First-principles data

Calculations on In$_3$BN$_3$P in P3m1 (+2% biaxial strain in (11$\bar{2}$0), no Poisson relaxation) with r²SCAN yield an energy relative to the unstrained cell of 12.17 meV/atom and a mean in-plane stress, positive in tension of 6.311 GPa. Calculations on NbVAu2 in P4/mmm (+1.5% biaxial strain in the (110) plane, other dimensions held) with optPBE-vdW yield a density of states within about 0.2 eV of the Fermi level of 1.238 states/eV per atom and a mean Fermi velocity of 3.205 10⁵ m/s. Calculations on BeZn$_3$Te$_4$ in R3m with GGA-PBEsol yield a static dielectric constant of 10.7. With mTASK, we obtain for InGaBAlAs$_4$ in Pm (constrained to the InGaBAlP$_4$ lattice) a calculated smallest direct gap of 0.757 eV.